DFT results

When a neutral vacant N site (VN) (next to 1 Al and 3 Ga) in AlGa$_{2}$N$_{2}$P (space group P6$_{3}$mc, #186) (36 atoms/cell) is calculated with DFT (PBEsol), the average DOS within approximately ±0.4 eV of the Fermi level is 0.129 states/eV per atom. When a Sr atom occupying a La lattice site (SrLa) (10-fold site) in Ir$_{2}$La$_{3}$ (space group R$\bar{3}$, #148) (dopant: Sr, 11.1%) is calculated with vdW-DF2, the average DOS within approximately ±0.4 eV of the Fermi level is 0.710 states/eV per atom. When HfN (space group P63/mmc) is calculated with DFT (PBEsol), the average DOS within approximately ±0.4 eV of the Fermi level is 0.241 states/eV per atom. When a neutral vacant Si site (VSi) (site 3 of 4) in NiPd$_{3}$Si$_{4}$ (space group Pm, #6) (32 atoms/cell) is calculated with r2SCAN meta-GGA, the average DOS within approximately ±0.4 eV of the Fermi level is 0.242 states/eV per atom. We ran MGGAC on ZrTaCr2O8 (space group Cmmm) and found that its average DOS within approximately ±0.4 eV of the Fermi level is 0.228 states/eV per atom, its spin polarization near E$_{F}$ is 99.92 % and its largest local spin magnetic moment μ$_{spin}$ is 2.579 μ_B. When a C atom occupying a N lattice site (CN) (site 2 of 8) in Hf$_{2}$N$_{8}$Ti$_{5}$Zr (space group R3m, #160) (dopant: C, 12.5%) is calculated with HSE06 hybrid DFT, the average DOS within approximately ±0.4 eV of the Fermi level is 0.286 states/eV per atom. We ran HSE06 hybrid DFT on L12 Pd$_{3}$V and found that its average DOS within approximately ±0.4 eV of the Fermi level is 0.778 states/eV per atom, its spin polarization near E$_{F}$ is 32.60 % and its largest local spin magnetic moment μ$_{spin}$ is 2.196 μ_B. We ran optB86b-vdW on As$_{2}$BiSb (space group Pm, #6) and found that its average DOS within approximately ±0.4 eV of the Fermi level is 0.165 states/eV per atom. When As substituting for Te (3-fold site) in Rb2Cu2HfTe4 (space group C2/m) (8.33% As) is calculated with SOGGA, the average DOS within approximately ±0.4 eV of the Fermi level is 0.194 states/eV per atom. When Ag$_{2}$Al$_{2}$Cu (space group R$\bar{3}$m, #166) is calculated with DFT-LDA, the average DOS within approximately ±0.4 eV of the Fermi level is 0.307 states/eV per atom. When a Bi atom occupying a Nb lattice site (BiNb) (site 1 of 2) in HfN$_{6}$Nb$_{4}$Ta (space group P$\bar{6}$m2, #187) (dopant: Bi, 25%) is calculated with DFT (PBEsol), the average DOS within approximately ±0.4 eV of the Fermi level is 0.276 states/eV per atom. We ran DFT (PBEsol) on C$_{2}$InSnTi$_{4}$ (space group P$\bar{6}$m2, #187) and found that its average DOS within approximately ±0.4 eV of the Fermi level is 0.418 states/eV per atom. We ran BEEF-vdW on a Fe atom occupying a Ru lattice site (FeRu) in Al$_{4}$Cu$_{2}$Ir$_{2}$Ru (space group C2, #5) (1/4 substitution) and found that its average DOS within approximately ±0.4 eV of the Fermi level is 0.619 states/eV per atom, its spin polarization near E$_{F}$ is -1.59 %, its total magnetization of the cell is 3.688 μ_B and its largest local spin magnetic moment μ$_{spin}$ is 2.101 μ_B. We ran HISS on Ni substituting for Pt (11-fold site) in HfPt5Al (space group P4/mmm) (1 in 20) and found that its average DOS within approximately ±0.4 eV of the Fermi level is 0.224 states/eV per atom. When a Ta atom occupying a Nb lattice site (TaNb) (next to 12 Al) in Al$_{10}$Nb$_{3}$Ti$_{3}$ (space group Cmmm, #65) (1/6 substitution) is calculated with DFT (PBEsol), the average DOS within approximately ±0.4 eV of the Fermi level is 0.540 states/eV per atom. We ran r2SCAN meta-GGA on a Re atom occupying a Mn lattice site (ReMn) (next to 6 Al and 6 Mn) in gamma2-Al$_{8}$Mn$_{5}$ (space group R3m, #160) (1/10 substitution) and found that its average DOS within approximately ±0.4 eV of the Fermi level is 0.494 states/eV per atom, its spin polarization near E$_{F}$ is -19.30 %, its total magnetization of the cell is 26.25 μ_B and its largest local spin magnetic moment μ$_{spin}$ is 3.261 μ_B. When Al$_{5}$AsGa$_{3}$N$_{7}$ (space group Cm, #8) is calculated with v2-sregTM, the average DOS within approximately ±0.4 eV of the Fermi level is 0.029 states/eV per atom. When an O atom occupying a C lattice site (O$_{C}$) (next to 6 V) in C$_{4}$V$_{3}$Zr (space group R$\bar{3}$m, #166) (1/16 substitution) is calculated with MS-PBEl, the average DOS within approximately ±0.4 eV of the Fermi level is 0.415 states/eV per atom. We ran HISS on Hf$_{2}$Se$_{3}$Te (space group P3m1, #156) and found that its average DOS within approximately ±0.4 eV of the Fermi level is 0.072 states/eV per atom. When a Pt atom occupying a Cu lattice site (PtCu) (next to 7 Cu, 2 Ni and 3 Zn) in Cu$_{7}$NiZn$_{4}$ (space group P$\bar{1}$, #2) (1/14 substitution) is calculated with DFT (PBEsol), the average DOS within approximately ±0.4 eV of the Fermi level is 0.366 states/eV per atom. When a N atom occupying an O lattice site (NO) in La$_{5}$OSi$_{3}$ (space group Fmmm, #69) (1/4 substitution) is calculated with r2SCAN meta-GGA (remark: doubtful: the cells may differ in a second way, such as a distortion that only some of them made, so their differences needn't come from the stated change), the average DOS within approximately ±0.4 eV of the Fermi level is 0.744 states/eV per atom. We ran TM on neutral In on the Bi site (InBi) (next to 8 Bi and 4 Ca) in Bi$_{5}$Ca$_{2}$In (space group I4/mmm, #139) (32 atoms/cell) and found that its average DOS within approximately ±0.4 eV of the Fermi level is 0.495 states/eV per atom. When AgO$_{6}$Pd$_{3}$ (space group Cmmm, #65) is calculated with DFT (PBEsol), the average DOS within approximately ±0.4 eV of the Fermi level is 0.342 states/eV per atom. We ran DFT-LDA on neutral Ta on the W site (TaW) (14-fold site) in Mo$_{2}$Ta$_{2}$W$_{3}$ (space group C2/m, #12) (28 atoms/cell) and found that its average DOS within approximately ±0.4 eV of the Fermi level is 0.570 states/eV per atom. We ran r2SCAN meta-GGA on a neutral C interstitial in BaSbAs2 (space group C2/m) (32-atom cell) and found that its average DOS within approximately ±0.4 eV of the Fermi level is 0.134 states/eV per atom. We ran r2SCAN+D3(BJ)-ATM on GaInTi$_{2}$ (space group P4/mmm, #123) and found that its average DOS within approximately ±0.4 eV of the Fermi level is 0.671 states/eV per atom. When neutral Ni on the Al site (NiAl) (site 3 of 3) in Al$_{8}$NiY$_{2}$ (space group P4/mmm, #123) (33 atoms/cell) is calculated with r2SCAN meta-GGA, the average DOS within approximately ±0.4 eV of the Fermi level is 0.304 states/eV per atom. When a N atom occupying a Se lattice site (NSe) (3-fold site) in LaRh$_{6}$Se$_{8}$ (space group R$\bar{3}$, #148) (1/16 substitution) is calculated with r2SCAN+SOC, the average DOS within approximately ±0.4 eV of the Fermi level is 0.435 states/eV per atom. When Al$_{4}$NiPt$_{3}$ (space group P4/mmm, #123) is calculated with r2SCAN meta-GGA, the average DOS within approximately ±0.4 eV of the Fermi level is 0.357 states/eV per atom. We ran LAK on Fe3Ni5 (space group Cmmm) and found that its average DOS within approximately ±0.4 eV of the Fermi level is 0.555 states/eV per atom, its spin polarization near E$_{F}$ is -55.90 % and its largest local spin magnetic moment μ$_{spin}$ is 3.085 μ_B. When Co3Ni5 (space group Cmmm) is calculated with r2SCAN+rVV10, the average DOS within approximately ±0.4 eV of the Fermi level is 0.910 states/eV per atom, the spin polarization near E$_{F}$ is -70.13 % and the largest local spin magnetic moment μ$_{spin}$ is 2.014 μ_B. We ran WC on a P atom occupying a N lattice site (PN) (site 3 of 5) in AlAs$_{3}$Ga$_{7}$N$_{5}$ (space group P1, #1) (1/10 substitution) and found that its average DOS within approximately ±0.4 eV of the Fermi level is 0.085 states/eV per atom.